Computed values

crystal; symmetry; case; functional; remark; result
Sn; #141; β-tin type, [100] shear on (010), remaining stresses relaxed to zero; RPBE; "the same calculation in r2SCAN missed its lab check; the structure may change to another form before the highest stress"; theoretical strength in shear τth (first local maximum of the Cauchy stress) 1.57 GPa
a-In–Ga–Zn–O with cation ratio In:Ga:Zn = 2:3:1; -; O atom (neighbours Ga at 2.04 Å (which has 5 O), In at 2.13 Å (5 O), Ga at 2.17 Å (5 O), In at 2.18 Å (5 O)), quenched sample #6, defects: none, rearranged to lower energy, broadening: 1 eV, energy calibration: measured ZnO peak; r²SCAN with a full core hole; "not checked against measurements; a learned potential made the glass"; "O K-edge σ_abs at peak 1 of 3 1.17 Mb; O K-edge XAS peak cross-section (peak 2 of 3) 0.71 Mb; O K-edge absorption cross section at the 3rd of 3 peaks 0.41 Mb"
attack of HF(aq) that breaks the Si–N bond of Si(NH2)3-NH2 (a cluster representing silicon nitride); -; etchant at 1 mol/L, no additional explicit waters, associative path; DLPNO-CCSD(T)/CBS//B3LYP-D4 plus ωB97M-V/SMD solvation; "this method missed its lab check; ωB97M-V's Si-N barriers are far below those from measured etch rates"; "Gibbs energy of activation at 25 °C taken as the largest increase from the reactants or any preceding minimum 35.5 kJ/mol; log10(k_Eyring/s⁻¹) per bond at 25 °C with 1 mol/L etchant 6.6"
the reaction HfBr4* + H* → HfBr3* + HBr* on Si-terminated HfSi(210) (axes b < c < a); -; -; harmonic transition-state theory on rev-vdW-DF2; "this method missed its lab check on barriers; the saddle is only one stage's, and another may be higher; DFT didn't follow the whole path"; "log10 k_fwd (s⁻¹ per site, unit coverages) at 200 °C -7.4; log10 k_fwd (s⁻¹ per site, unit coverages) at 300 °C -3.7; log10 k_fwd (s⁻¹ per site, unit coverages) at 400 °C -1.1; log10 of the reverse rate constant in s⁻¹ at 300 °C, per site at unit coverages 7.6"
amorphous In-Ga-Zn oxide (In:Ga:Zn = 2:1:3); -; "Zn atom (bonded to 4 O; 2.48 Å from the defect) at interstitial H (charge +1; as a hydroxyl; nearest metals Zn at 2.3 Å, Zn at 2.5 Å, Zn at 2.5 Å, Zn at 2.6 Å and Ga at 2.8 Å)"; LAK on r²SCAN geometries; "such values missed their lab check; a learned potential made the glass"; ⁶⁷Zn NMR quadrupolar coupling parameter C_Q 27.2 MHz
clean GaAs(001)-c(4×4)β, strained by +3.0% in its plane; -; neutral Sb atom on As's site, 1.35 nm² cell; rev-vdW-DF2//r²SCAN+rVV10; r2SCAN+rVV10 missed its lab check; "E_seg(8→1) (negative = favourable) -0.64 eV; segregation energy from the eighth atomic layer to the second atomic layer (a fourfold site next to two anions) (negative if favourable) -0.29 eV; segregation energy from the eighth atomic layer to the second atomic layer (a threefold site next to one anion) (negative if favourable) -0.40 eV; layer-8-to-layer-4 segregation energy, negative if favored -0.16 eV; segregation energy from the eighth atomic layer to the sixth atomic layer (negative if favourable) 0.03 eV"
Ag at the Σ3 (111)[1-10] symmetric tilt grain boundary of bcc W; -; ground-state solute position, one solute per 0.70 nm² of boundary; r²SCAN; -; "distance between the silver solute and its closest tungsten neighbor 2.90 Å; Q_Bader(Ag solute) -0.43 e; volume of the Voronoi polyhedron around the Ag solute 19.4 Å^3"
Zn4SeS3; P-43m; Ru on Zn's site, an ordered alloy; HSE; "less sure for a partly filled d or f shell; the host's gap may be too narrow"; "(+2/+1) double donor level above the valence band 0.48 eV; (+2/+1) double donor level below the conduction band 2.56 eV; (+1/0) donor level above the valence band 1.11 eV; (+1/0) donor level below the conduction band 1.93 eV; (0/-1) acceptor level above the valence band 2.06 eV; (0/-1) acceptor level below the conduction band 0.97 eV"
ZrC; #225; Ti diffusion via vacancies, occupying the Zr lattice site, associated with a missing Zr atom; r²SCAN; not checked against measurements; solute–vacancy binding energy (positive = attractive) 0.65 eV
beta-Si3N4; -; substitutional Se impurity at the N site (SeN), charge -2, spin 1/2, on the N site with 3 Si at a mean 1.74 Å, about C1 symmetry, nucleus: Si with 4 N at 1.70 to 1.75 Å, 5.51 Å from the atom with the most spin; r²SCAN on HSE06 geometries; "this charge is never the stable one; the isotropic part lacks core polarization"; "Fermi-contact hyperfine coupling a for silicon-29 -17.8 MHz; ²⁹Si dipolar hyperfine coupling T (A∥ = a_iso + 2T) -1.07 MHz"
cubic diamond (C); -; Au substitutional (AuC), charge -1, spin 1, about C3v symmetry, nucleus: C with 4 C at 1.51 to 1.55 Å, 3.99 Å from the atom with the most spin, mean of 3 alike; DD-PBE0 on HSE06 geometries; -; "isotropic ¹³C hyperfine coupling constant 10.9 MHz; ¹³C anisotropic hyperfine parameter b (A∥ = a + 2b) 1.20 MHz; spin-up minus spin-down electron count in the atom's Voronoi cell 0.019 electrons"
(001) facet of monoclinic HfO2 hydroxylated to 7.6 bridging OH sites per nm²; -; "band of the antisymmetric Hf-O stretch of OH bonded to two Hf (mixed with the bend of OH bonded to two Hf; symmetric Hf-O stretch of OH bonded to two Hf; 3 modes per cell) at the reacting site before the step O-H* + MoO2Cl2 → O-MoO2Cl* + HCl, A_cell = 1.1 nm²"; GGA-PBEsol; "not checked against measurements; less sure, as it couples to atoms that were held; rough, from few k-points"; sum of the two in-plane components of the infrared intensity per cell 450 km/mol
dimerized Ge(100)-(2×1) with one SH at the same end of every dimer in the row and one H at the opposite end; -; etch step (*Ge)2(*GeH)Ge(SH) + HCl(g) → (*Ge)2(*GeH)GeCl + H2S(g) (HCl replacing SH), Ge site (starting bonds S 2.27, Ge 2.45, Ge 2.46, Ge 2.51 Å) whose 2.27 Å bond is broken, cell area 1.28 nm²; RPBE//r²SCAN+rVV10; r2SCAN+rVV10 missed its lab check on barriers; "activation energy from the adsorbed state 0.97 eV; transition-state energy relative to the separated reactants 0.95 eV; backward barrier from the surface-bound products 1.08 eV"
the aqueous cleavage of the In-As bond of In(OH)2(H2O)-AsH2 (a cluster model of InAs) by OH⁻; -; 4 further explicit waters, etchant at 1 mol/L, hydrolysis; r²SCAN-D4/SMD//B3LYP-D4; "this method missed its lab check; the change with temperature is unreliable; the metal has fewer neighbors than in many solids, so may react far more easily than its film; the metal may hold too few waters; ωB97M-V's barriers on metals are below measured ones"; log10(k_Eyring/s⁻¹) per bond at 80 °C with 1 mol/L etchant -2.3
Sn at the Σ3 symmetric tilt boundary with (111) boundary plane and [1-10] tilt axis in fcc Rh; -; Rh substitutional site, 2.2 Å off the boundary plane, 1 solute/0.75 nm²; r²SCAN; this method missed its lab check; energy of the segregated solute minus that of the solute on a substitutional site in bulk Rh -0.04 eV
layer of adsorbed CH3O on aluminum-terminated Ni2Al3 (10-11); -; lateral cell area: 1.21 nm²; optB88-vdW//rev-vdW-DF2; not checked against measurements; "adsorbate formation energy, averaged over all adsorbates at 0.8/nm², with respect to CH4(g), H2O(g) and H2(g) -0.94 eV; adsorbate formation energy, averaged over all adsorbates at 2.5/nm², with respect to CH4(g), H2O(g) and H2(g) -0.84 eV; adsorbate formation energy, averaged over all adsorbates at 4.1/nm², with respect to CH4(g), H2O(g) and H2(g) -0.78 eV; adsorbate formation energy, averaged over all adsorbates at 5.8/nm², with respect to CH4(g), H2O(g) and H2(g) -0.72 eV"
wurtzite BeO; P63mc; vacancy of O next to interstitial H, charge -1, Cs symmetry, local vibrational mode: the 3rd highest of 3; PBEsol at r²SCAN's lattice; -; harmonic wavenumber ν̃ 1458 cm⁻¹
7.6×10²⁰ cm⁻³ Tl-doped SiC (polytype 3C, F-43m, C-site dopant fraction 1.56%); -; periodic neutral impurities, r2SCAN lattice of the undoped host, spin-orbit coupling neglected; r²SCAN; "not checked against measurements; its carriers are neither clearly free nor bound"; "calculated mean position of the majority-spin Tl p level in the band gap with respect to the valence band top 1.41 eV; calculated E_min − E_VBM of the majority-spin Tl p in-gap band 1.04 eV; calculated top of the majority-spin Tl p level in the gap above the valence band edge 1.71 eV; filling fraction of the majority-spin Tl p impurity level within the gap 100 %; Tl weight of the majority-spin Tl p gap level 30 %"
reaction Ti(N(CH3)2)2Cl2* → Ti(N(CH3)2)Cl2* + N(CH3)2* on Al-terminated γ-TiAl(110) precovered with 3.7 N(CH3)2 per nm²; -; lateral cell area: 1.37 nm²; rev-vdW-DF2; "this method missed its lab check on clean surfaces' barriers; the layer rearranges into a higher form than its reference, and a lower one may exist; it binds differently on the clean surface"; transition-state energy relative to that on the clean surface, both referenced to the gas phase 3.62 eV
ordered Mg0.125Zn0.875Se; #216; substitutional Pt impurity at the Mg site (PtMg), alloy with an ordered atomic arrangement; HSE; -; emission FWHM at 300 K for hole capture in charge state -1 0.27 eV
a-In–Ga–Zn–O with cation ratio In:Ga:Zn = 1:4:1; -; O atom (bonded to 3 Ga at 1.82 to 2.08 Å), pristine, quenched model 3; r²SCAN; "such values missed their lab check; a learned potential made the glass"; "nuclear quadrupole coupling constant C_Q of ¹⁷O 6.29 MHz; asymmetry parameter η of the electric field gradient tensor 0.15"
InP (F-43m) with Y replacing 3.12% of the In atoms (6.1×10²⁰ cm⁻³); -; ordered neutral dopants, r2SCAN+rVV10 lattice parameters of the pristine host, spin-orbit coupling neglected; r²SCAN; not checked against measurements; "center of the conduction-band Y d level relative to the valence band edge 2.46 eV; lower edge of the resonant Y d level in the CB with respect to the VBM 2.30 eV; upper edge of the Y d level in the conduction band relative to the VBM 2.70 eV; occupancy of the Y d level in the conduction band 0.0 %; Y-projected weight of the Y d resonance in the conduction band 33 %"
3C-SiC; -; C–vacancy complex (CSi–VSi), charge-state-specific ground-state geometry; r²SCAN; "the spin is unsure; not checked against measurements"; "(0/-1) acceptor level above the valence band 1.11 eV; pressure coefficient of the energy separation from the VBM up to the (0/-1) level -4 meV/GPa; pressure dependence of the (0/-1) level depth below EC, d(EC − ET)/dP 1 meV/GPa"
Al diffusion along the Σ13 (510)[001] symmetric tilt grain boundary in fcc Cu; -; -; r²SCAN; this method missed its lab check; "E(substitutional Al) − E(most stable Al state there) 0.00 eV; energy difference between the substitutional Al–vacancy pair on Cu sites and the most stable state of Al there 0.31 eV; Al interstitial(cy) energy relative to the Al ground-state configuration there 0.23 eV"